Task: estimate the DFT-r2SCAN result for MgZrPt6 [No. 123].
Answer: plasma energy 4.45 eV, rms band velocity at the Fermi level 4.12 ×10⁵ m/s, ρ0 × λ 11.6 ×10⁻¹⁶ Ω m², minimum unscreened plasma frequency 3.91 eV, ωp,max 4.69 eV and resistivity scaling figure of merit ρλ for the best axis 10.7 ×10⁻¹⁶ Ω m²

Task: estimate the DFT-r2SCAN result for LaMg10Zn2 [No. 69].
Answer: plasma energy 4.18 eV, rms band velocity at the Fermi level 6.82 ×10⁵ m/s, ρ0 × λ 20.8 ×10⁻¹⁶ Ω m², minimum unscreened plasma frequency 3.39 eV, ωp,max 5.30 eV and resistivity scaling figure of merit ρλ for the best axis 14.0 ×10⁻¹⁶ Ω m²